Formula	System	Functional	Remark	C 1s binding energy (referenced to the vacuum level of the adsorbate-free surface, calibrated to one measured line) [eV]
clean m-HfO2(001)	C atom (bonded to 3 H and C; one of 4 alike) of intact adsorbed Si(OEt)4, coverage 0.95 per nm²	r2SCAN ΔSCF on r2SCAN+rVV10 geometries	its lab check passed, but had no case like this; the surface is metastable, as it has a lower form; partly dissociated, with a bond stretched by over 18%; at best metastable, as a reacted form is lower	290.43